Simulation summary

* amorphous indium gallium zinc oxide with an atomic ratio of In:Ga:Zn = 1:3:2, O atom (bonded to 3 In and 1 Zn; 3.98 Å from the defect) at an O vacancy holding two H (charge 0; as two H on metals; the missing O was bonded to 1 In, 1 Ga and 2 Zn; nearest metals Zn at 1.7 Å, Ga at 1.9 Å, Zn at 2.3 Å, In at 2.4 Å and Zn at 3.5 Å): LAK on r2SCAN geometries (remark: such values missed their lab check; a learned potential made the glass) ¹⁷O NMR quadrupolar coupling parameter C_Q 1.54 MHz
* gas-phase dissociative electron attachment e⁻ + Ti(NMe2)2(OH)2 → Ti(NMe2)(OH)2⁻ + NMe2: ωB97M-V//ωB97X-D3(BJ) (remark: not checked against measurements; a ground state's spin is unsure) thermochemical threshold at 0 K 2.87 eV
* GaN(10-10) surface without adsorbates, reaction NH3(g) → NH2* + H* (dissociative adsorption; NH2 goes to the Ga atom and H to the N atom) at two top atoms that surface each other across a trough (bare Ga and bare N), 1.32 nm² slab cell: RPBE//r2SCAN+rVV10 (remark: r2SCAN+rVV10 missed its lab check on barriers) E<sub>a</sub> from the adsorbed state 0.20 eV, ΔE<sub>TS</sub> with reactants at infinite separation as reference -0.84 eV, activation energy for the back reaction 0.25 eV
* amorphous indium gallium zinc oxide with an atomic ratio of In:Ga:Zn = 3:1:1, O atom (bonded to 2 Ga and 1 Zn; 3.33 Å from the defect) at an O vacancy (charge +2; the missing O was bonded to 2 In and 1 Ga; nearest metals Ga at 1.9 Å, In at 2.2 Å, In at 2.2 Å, In at 3.4 Å and In at 3.8 Å): HSE06 on r2SCAN geometries (remark: such values missed their lab check; a learned potential made the glass; includes a lasting rearrangement of the glass) ¹⁷O NMR quadrupolar coupling parameter C_Q 4.42 MHz
* isolated slab with 8 metal-atom layers built from bulk P21/c Hf<sub>0.5</sub>Zr<sub>0.5</sub>O<sub>2</sub> in the (011) orientation, interleaved Hf and Zr planes, each face modified by 1 replacement(s) of one O with 2 F per 38 Å² cell: one-shot HSE06 on r2SCAN+rVV10 orbitals and geometries (remark: not checked against measurements; the k-mesh can miss a band edge) depth of the valence band maximum below the higher of the two surface vacuum levels 8.99 eV, IE (lower-E<sub>vac</sub> face) 8.96 eV, electron affinity of the surface with the higher vacuum level 3.44 eV, electron affinity of the surface with the lower vacuum level 3.41 eV, calculated band gap E<sub>g</sub> (counting any surface states) 5.55 eV
* NO adsorbed on β-Si3N4(0001) with 6.0 F and 6.0 NH per nm², coverage 0.67 per nm², intact: r2SCAN+rVV10 (remark: not checked against measurements) E<sub>ads</sub> (negative for stable adsorption) -0.21 eV
* monoclinic ZrO<sub>2</sub>(-111), hydroxylated (4.5 bridging OH per nm²), reaction O-H* + MoO2Cl2 → O-MoO2Cl* + HCl at a full inhibitor layer of (dimethylamino)trimethylsilane (bound by SiMe3(NMe2) + H* → SiC3H9* + C2H7N; 3.0 per nm²), 1.33 nm² surface unit cell, gas-phase pressure of 10 Pa: transition-state theory on ωB97M-V//r2SCAN+rVV10 (remark: not checked against measurements; from a constrained structure, not a true saddle; the top may be a constrained point on the way into the layer; with estimated vibrations) log10(net TOF / s⁻¹) at 250 °C, without competing reactions -10.0, log10(net TOF / s⁻¹) at 400 °C, without competing reactions -8.1, log10(net TOF / s⁻¹) at 550 °C, without competing reactions -6.8
* gas-phase dissociative ionization e⁻ + BMe2(NEtMe) → BMe2⁺ + NEtMe + 2 e⁻: B2GP-PLYP-D3(BJ)//ωB97X-D3(BJ) (remark: not checked against measurements) thermochemical threshold at 0 K 11.20 eV
* wz-GaN with Ti and compensating vacancies on 12.5% and 4.17% of the cation lattice sites, respectively, no applied stress, one SQS realization with cell contents Ga<sub>40</sub>Ti<sub>6</sub>N<sub>48</sub>: r2SCAN+rVV10 ECN of Ga 4.0, average bond distance of Ga to its bonded neighbors 1.944 Å, ECN of Ti 3.8, average bond distance of Ti to its bonded neighbors 1.908 Å, ECN of N 3.8, average bond distance of N to its bonded neighbors 1.939 Å
* a free-standing (110) film of 8 cation layers cut from cubic (Fm-3m) HfO2, with 2 H2O taken up on each face per 36 Å² cell: LDA on r2SCAN+rVV10 geometries (remark: not checked against measurements; the film left that phase as it relaxed, and what it became depends on the search; sensitive to the arrangement of H) absolute electrostatic potential energy difference between the vacuum regions on either side of the slab 0.01 eV
* AlCl3 adsorbate on a clean wurtzite ZnO(10-10) slab, not dissociated, surface concentration 0.75E14 cm-2: rev-vdW-DF2//r2SCAN+rVV10 (remark: not checked against measurements; counts from the monomer, though the vapour can be largely dimers) E<sub>ads</sub> (negative for stable adsorption) -3.31 eV
* Sr3Tl5 (Cmcm), r2SCAN structure, axes b < a < c: LAK + Boltzmann transport with a constant mean free path (remark: the same calculation in r2SCAN missed its lab check) 295 K Hall concentration (unsigned, from the mean Hall coefficient) 1.89 ×10²² cm⁻³, Hall mobility per nm of mean free path at 295 K 1.08 cm²/Vs
* gaseous CoCl2(OMe2)⁺, cation of: dichloro(dimethyl ether)cobalt: ωB97M-V//ωB97X-D3(BJ) ground-state 2S + 1 value 5
* amorphous indium gallium zinc oxide with an atomic ratio of In:Ga:Zn = 1:1:2, O atom (bonded to 4 Zn; 3.48 Å from the defect) at interstitial H (charge +1; as a hydroxyl; nearest metals Ga at 2.5 Å, Zn at 2.6 Å, Zn at 2.6 Å, Ga at 2.7 Å and In at 2.7 Å): r2SCAN (remark: not checked against measurements; a learned potential made the glass; without the cell's charged background, about 0.2 eV higher per unit of positive charge; with the core hole its sign may differ) initial-state contribution to the O 1s binding energy shift from the average over O atoms in the defect-free film -0.12 eV, initial-state O 1s core-level shift (CLS) from the same atom's binding energy in the pristine structure 0.06 eV
* NO adsorbed on Mo(110)-(2×1)-O with 0.5 ML O in threefold hollows, adsorbed without dissociation, 0.89/nm²: r2SCAN+rVV10 (remark: a bond of the surface opens) E<sub>def</sub>,surf 0.78 eV, E<sub>def</sub>(adsorbate) 1.47 eV, interaction energy between the deformed adsorbate and the deformed surface -5.31 eV, non-local dispersion part of the adsorption energy -0.22 eV, ΔZPE_ads 0.06 eV, highest harmonic vibrational frequency of the adsorbate 1019 cm⁻¹
* quartz (silicon dioxide) (P3<sub>2</sub>21, #154), complex of a F-for-O substitution and a C-for-Si substitution, ground-state configuration in each charge state: HSE06 (remark: depends on the cell's size; not checked against measurements) lowest principal value of the defect elastic dipole, q = -1, Fermi energy at the valence-band maximum (expansion positive) -17.5 eV, middle principal elastic dipole moment at charge -1, Fermi level at VBM (sign convention: positive expands the crystal) -6.6 eV, largest principal value of the elastic dipole tensor in charge state -1 with the Fermi level at the VBM (positive for lattice expansion) 1.1 eV
* gaseous Ru(dmae), name: (2-dimethylaminoethoxo)ruthenium: ωB97M-V//ωB97X-D3(BJ) (remark: not checked against measurements; a ground state's spin is unsure) vertical ionisation energy (VIE) 5.75 eV, adiabatic ionisation energy 5.70 eV, AEA 0.40 eV
* reduced-density amorphous InGaZnO<sub>4</sub> (ρ = 5.24 g cm⁻³), O atom (bonded to 2 In and 2 Zn; 3.60 Å from the defect) at an O vacancy holding two H (charge 0; as two H on metals; the missing O was bonded to 2 Ga and 1 Zn; nearest metals Zn at 1.7 Å, Ga at 2.0 Å, Ga at 2.7 Å, Zn at 2.8 Å and Zn at 3.5 Å): r2SCAN (remark: such values missed their lab check; a learned potential made the glass; includes a lasting rearrangement of the glass; the sign means little, as η is near 1) ¹⁷O NMR quadrupolar coupling parameter C_Q -2.33 MHz, EFG asymmetry parameter η 0.96
* perovskite-structured SrSnO<sub>3</sub>, P21/c phase, (111) film, biaxial strain of -2%: PBEsol (remark: not checked against measurements) strain energy referenced to the fully relaxed, stress-free cell 45.9 meV per formula unit, average biaxial stress (+ tensile, − compressive) -5.9 GPa
* wurtzite AlN alloyed with Ca and Ge at 8.33% and 8.33% of the cation sites, respectively, no applied stress, one SQS realization with cell contents Al<sub>40</sub>Ca<sub>4</sub>Ge<sub>4</sub>N<sub>48</sub>: PBEsol (remark: the same calculation in HSE06 missed its lab check) calculated band gap E<sub>g</sub> (counting any defect levels) 2.41 eV
* gaseous SnMe3(OPh), name: trimethyl(phenoxo)tin: ωB97X-D3(BJ) center-to-ligand Sn-C separation 2.125 Å, Sn–O separation 2.000 Å, C-Sn-C bond angle (min.) 114 °, maximum C-Sn-C angle 115 °, minimum bond angle θ(C–Sn–O) 100 °, widest C–Sn–O angle 107 °
* In<sub>2</sub>O<sub>3</sub> in the amorphous phase, In atom (with a share of the trapped electrons; neighbours O at 2.12, 2.16, 2.21, 2.35 and 2.63 Å; nearest metal In at 3.11 Å; 2.0 Å from the defect) at an O vacancy (charge 0; the missing O was bonded to 4 In; nearest metals In at 2.0 Å, In at 2.0 Å, In at 2.4 Å, In at 2.7 Å and In at 4.0 Å): LAK on r2SCAN geometries (remark: such values missed their lab check, which had only other elements; a learned potential made the glass; it may ionize in a larger cell) nuclear quadrupole interaction constant C_Q(¹¹⁵In) -152 MHz, EFG asymmetry parameter η 0.61
* clean Y<sub>2</sub>O<sub>3</sub>(111) slab with the bixbyite structure, reaction Y* + 3 HCOOH(g) → Y vacancy holding 3 H + Y(HCOO)3(g) at a top Y atom (originally bonded to 5 O), lateral cell area of 1.94 nm²: rev-vdW-DF2//r2SCAN+rVV10 (remark: r2SCAN+rVV10 missed its lab check on which materials etch) overall reaction energy, normalized per atom removed -0.76 eV
* Y/Ta co-doped tetragonal HfO<sub>2</sub> (P42/nmc) with 6.25% Y and 6.25% Ta on the cation sites, no applied stress, one SQS realization with cell contents Hf<sub>28</sub>Y<sub>2</sub>Ta<sub>2</sub>O<sub>64</sub>: HSE06 on r2SCAN+rVV10 geometries (remark: the same calculation in r2SCAN+rVV10 missed its lab check; the tetragonal cell is distorted, and is tetragonal only on average) energy difference from the polar Pca2_1 phase, E − E(Pca2_1) 51.3 meV per formula unit
* Ti(N(CH3)2)2(HCl)NCl adsorbed on N/Ti-terminated TiN(100): RPBE//rev-vdW-DF2 (remark: the same calculation in rev-vdW-DF2 missed its lab check) formation energy referenced to solid Ti and gas-phase CH<sub>4</sub>, NH<sub>3</sub>, HCl and H<sub>2</sub> 1.89 eV
* Ru on S's site in free-standing monolayer 2H-MoS2: HSE06 (remark: such values missed their lab check) (+1/0) CTL above the VBM 0.46 eV, donor ionization energy (+1/0) 1.76 eV, ε(+1/0) − E<sub>vac</sub> -5.91 eV
* the reaction SiH3F* → SiH2F* + H* on Co/Si-terminated CoSi(100): harmonic transition-state theory on RPBE//rev-vdW-DF2 (remark: it probably has a faster way to split) 200 °C forward rate constant, log10(k/s⁻¹) 11.2, 300 °C forward rate constant, log10(k/s⁻¹) 11.5, 400 °C forward rate constant, log10(k/s⁻¹) 11.7, log10 of the reverse rate constant in s⁻¹ at 300 °C, per site at unit coverages 9.8, log10 of the reaction probability per gas-surface collision at 300 °C -0.1
* metallic rhodium (Rh) (Fm-3m, #225), F in an interstitial position, energetically preferred site, F with 4 neighboring Rh, referenced to F<sub>2</sub> gas: r2SCAN+rVV10 on rescaled r2SCAN geometries (remark: not checked against measurements) solution energy E<sub>sol</sub> excluding zero-point energy 2.42 eV, dissolution energy with r2SCAN zero-point correction 2.48 eV
* IrCl(CO)<sub>2</sub>* -> Ir(CO)<sub>2</sub>* + Cl* on IrSi(011) with Si termination, in the b < a < c setting: optB88-vdW//rev-vdW-DF2 (remark: the same calculation in rev-vdW-DF2 missed its lab check) intrinsic activation energy of the surface step, from the adsorbed reactant 0.63 eV
* gaseous MoMe(CO)2, name: dicarbonyl(methyl)molybdenum: ωB97X-D3(BJ) shortest Mo–C bond length (central atom to ligand) 1.908 Å, maximum centre-to-ligand Mo–C distance 2.086 Å, C-Mo-C bond angle (min.) 77 °, maximum C-Mo-C angle 100 °
* hydroxylated β-Ga<sub>2</sub>O<sub>3</sub>(010) surface (5.8 terminal OH nm⁻², 5.8 bridging OH nm⁻²) after substitution of Br for 2.9 OH nm⁻², lateral cell area of 1.37 nm²: r2SCAN+rVV10 valence band maximum of the slab's upper half relative to vacuum -7.43 eV, LUMO energy of the top half of the slab with respect to the vacuum level -4.30 eV
* Si-N bond breaking by acid hydrolysis (H<sub>3</sub>O⁺ in water, Si3N4 cluster model Si(OH)<sub>3</sub>-NH<sub>2</sub>), associative attack at 1 molar etchant, with 2 more water molecules included explicitly: B3LYP-D4/C-PCM (remark: this method missed its lab check; ωB97M-V's Si-N barriers are far below those from measured etch rates) ΔG at 25 °C from the lower to the upper of the two points defining the ωB97M-V barrier 23.5 kJ mol⁻¹